DFT results

- gas-phase reaction Zr(tBu)(NMe2)3 → ZrH(NMe2)3 + Me2C=CH2: ωB97M(2)//PBE0-D3(BJ) (remark: not checked against measurements) Δ‡H at 298 K (one step) 131.2 kJ mol⁻¹
- ZrN (zirconium nitride) (Fm-3m), silicon atoms randomly occupying zirconium lattice sites, 24% of Zr sites, equivalent to 12.0 per 100 total lattice sites: PBEsol (remark: the lattice partly rebuilt itself on relaxing) typical spacing from one silicon atom to the closest other silicon atom 2.88 Å, typical distance d(Si–Zr) to the closest Zr atom 2.88 Å, typical distance d(Si–N) to the closest N atom 1.78 Å, typical spacing from one zirconium atom to the closest other zirconium atom 3.09 Å, typical distance d(Zr–N) to the closest N atom 2.22 Å, typical spacing from one nitrogen atom to the closest other nitrogen atom 2.75 Å